DFT results

[transition-state theory on r2SCAN+rVV10] methyl-functionalized amorphous SiO2 (model of SiOCH) with 2.8 Si-CH3/nm² and 1.4 OH/nm², reaction O-H* + Ru(EtCp)(dmpd) → O-Ru(EtCp)* + Hdmpd (Ru(EtCp)(dmpd) = (2,4-dimethylpentadienyl)(ethylcyclopentadienyl)ruthenium) at a full inhibitor layer of bis(dimethylamino)dimethylsilane (bound by SiMe2(NMe2)2 + H* → SiC4H12N* + C2H7N; 0.7 per nm²), 10 Pa gas pressure, 1.45 nm² cell (remark: not checked against measurements; one patch of a glass that a learned potential made; the slab may have a lower form; with estimated vibrations): −kB d ln k_des/d(1/T) of the gaseous product at 250 °C = 1.56 eV, log10 of the pre-exponential factor for product desorption in s⁻¹ at 250 °C = 19.7, log10 of the first-order rate constant for desorption of the gaseous product in s⁻¹ at 250 °C = 4.7
[transition-state theory on HSE06-D3(BJ)//r2SCAN+rVV10] amorphous Al2O3 with 7.2 OH per nm², reaction [C4H10O3P]* + Mo(cht)(CO)3 → [C4H10O3P]Mo(cht)(CO)2* + CO (Mo(cht)(CO)3 = tricarbonyl(cycloheptatriene)molybdenum) at a full inhibitor layer of butylphosphonic acid (bound by BuPO3H2 + OH* → PC4H10O3* + H2O; 5.4 per nm²), less one molecule per cell,, 1.11 nm² cell, gas at 10 Pa (remark: not checked against measurements; one patch of a glass that a learned potential made; the reference layer relaxed to a lower form; the separated products may be too high; the slab has a lower form; with estimated vibrations): −kB d ln k_des/d(1/T) of the gaseous product at 250 °C = 0.43 eV, log10 of the first-order rate constant for desorption of the gaseous product in s⁻¹ at 250 °C = 11.7
[transition-state theory on HSE06-D3(BJ)//r2SCAN+rVV10] amorphous HfO2 with 6.7 OH per nm², reaction [C4H9S]* + HfI4 → I* + [C4H9S]HfI3 at a full inhibitor layer of butanethiol (bound by BuSH + OH* → C4H9S* + H2O; 3.3 per nm²), 1.19 nm² cell, gas at 10 Pa (remark: not checked against measurements; in the adsorbed product the ligand only bridges to the surface; one patch of a glass that a learned potential made; with estimated vibrations): −kB d ln k_des/d(1/T) of the gaseous product at 250 °C = 1.27 eV, log10 of the first-order rate constant for desorption of the gaseous product in s⁻¹ at 250 °C = 8.4
[transition-state theory on r2SCAN+rVV10] amorphous Si3N4 with 4.3 NH2 and 4.3 NH per nm², reaction [C2H3O2]* + Mo(cht)(CO)3 → [C2H3O2]Mo(cht)(CO)2* + CO (Mo(cht)(CO)3 = tricarbonyl(cycloheptatriene)molybdenum) at a full inhibitor layer of acetic acid (bound by AcOH + NH2* → C2H3O2* + NH3; 4.3 per nm²), less one molecule per cell,, 1.16 nm² cell, gas at 10 Pa (remark: not checked against measurements; its edge-sharing tetrahedra may be unusually reactive; one patch of a glass that a learned potential made; the separated products may be too high; the slab has a lower form; with estimated vibrations): −kB d ln k_des/d(1/T) of the gaseous product at 250 °C = 0.71 eV, log10 of the pre-exponential factor for product desorption in s⁻¹ at 250 °C = 13.6, log10 of the first-order rate constant for desorption of the gaseous product in s⁻¹ at 250 °C = 6.8